[DFT-r2SCAN] amorphous InGaZnO4 (cooled at 3 K/ps), Ga atom (bonded to 4 O; 2.89 Å from the defect) at interstitial H (charge -1; as H on metal; nearest metals Ga at 1.6 Å, Zn at 1.8 Å, Zn at 2.5 Å, Ga at 2.6 Å and Zn at 2.7 Å) (remark: such values missed their lab check; a learned potential made the glass; usually not the lowest form at this charge): quadrupole coupling C_Q of ⁷¹Ga = -12.5 MHz, field-gradient asymmetry η = 0.74
[LAK] θ-TaN (P-6m2), r2SCAN structure (remark: its Fermi surface is small, so slight doping could change this greatly): ballistic conductance per area (across the (0001) plane) = 0.0180 ×10¹⁵ S/m², ballistic conductance per area (across the (10-10) plane) = 0.0288 ×10¹⁵ S/m², ballistic conductance per area (across the (11-20) plane) = 0.0287 ×10¹⁵ S/m², ballistic conductance per area (across the (10-11) plane) = 0.0248 ×10¹⁵ S/m²
[RPBE//r²SCAN+rVV10] α-cristobalite SiO2(101) with single silanols (one OH per surface Si) at 4.9 per nm², reaction O-SiH2(NEt2)* → O-SiH3* + EtN=CHMe (β-hydride elimination; following O-H* + SiH2(NEt2)2 → O-SiH2(NEt2)* + HNEt2; the grafted Si is bonded to one O of the surface), cell cross-section 1.63 nm² parallel to the surface (remark: not checked against measurements): reaction energy (to the separated products) = 0.99 eV, reaction energy (to the separated products, at the best site found) = 1.01 eV, reaction energy (to the adsorbed products, before desorption) = 0.96 eV, desorption energy of the gaseous product = 0.03 eV
[r²SCAN-D4//ωB97X-D3(BJ)] gas-phase dissociative ionization e⁻ + SnCl2(SMe2) → SnCl2⁺ + Me2S + 2 e⁻ (remark: not checked against measurements): thermochemical threshold energy at 0 K = 10.73 eV